Calculated properties

When GeSi3 [P2/m] is calculated with DFT-PBE, the lowest optical phonon at the zone centre (negative if imaginary) is 76.29 cm⁻¹.